Simulation summary

DD-PBE0 on HSE06 geometries gives a pair made of a substitutional As impurity at the N site and a Ga vacancy defect in gallium nitride (GaN) (charge -2, spin 1/2, about Cs symmetry, nucleus: Ga with 3 N at 1.95 to 1.97 Å and 1 As at 2.36 Å, 2.36 Å from the atom with the most spin, mean of 2 alike) a ⁶⁹Ga quadrupole coupling constant of 12.6 MHz and an atomic spin population (Voronoi partitioning) of 0.051 electrons.